Simulation summary

cadmium hafnium tin oxide (Cd2HfSnO6) [Cm] by PW91 (remark: doubtful: it includes the strain energy of another functional's geometry) => energy relative to the composition-weighted average of CdSnO3 and CdHfO3 in their C2/m forms 6.102 meV per atom